Calculated properties

orthorhombic FeSe [Cmme], (001) biaxial strain, ε = -0.75% by HSE06 → largest on-site spin moment 3.158 μB
spinel ZnCr2S4 [Fd-3m], -2.4% biaxial strain in the (001) plane by optB88-vdW → largest on-site spin moment 2.850 μB